Calculated properties

Compound  Symmetry  System  Functional  Result
samarium vanadate  -  (101) slab, about 9 Å thick  PBEsol  DOS within ~0.2 eV of E_F 1.151 states/eV per atom; electron spin polarization in an energy window around E_F 100 %; largest atomic spin magnetic moment 4.929 μ_B
tetragonal Nb5Ba2O9  #123  Nb-site Cd (5-fold site), 1 in 10  PBEsol  DOS within ~0.4 eV of E_F 0.189 states/eV per atom